crystal, symmetry, case, theory, result
ordered Ba0.5Sr0.5Hf0.5Ti0.5O3, "F-43m, #216", -, DFT (PBE), mean electron effective mass 0.66 m_e
Co2NiSi6, "P-3m1, #164", "+2.4% biaxial strain in (11-20), no Poisson relaxation", DFT (PBE), "density of states within about 0.2 eV of the Fermi level 0.261 states/eV per atom; mean in-plane stress, positive in tension 8.396 GPa"